Formula & Symmetry & Method & Crystallographic density Dx [g/cm^3] & E_coh per atom [eV/atom] \\
\hline
triclinic Nb4O11 & P1, no. 1 & r²SCAN & 4.96 & 6.38 \\